When an O atom (bonded to 1 In and 2 Ga; 2.70 Å from the defect) at interstitial H (charge -1; as H on metal; nearest metals Ga at 1.8 Å, In at 1.9 Å, Ga at 2.7 Å, Zn at 3.0 Å and In at 3.1 Å) in amorphous InGaZnO4 is calculated with LAK on r²SCAN geometries (remark: such values missed their lab check; a learned potential made the glass; usually not the lowest form at this charge), the C_Q (e²qQ/h) of ¹⁷O is 4.49 MHz.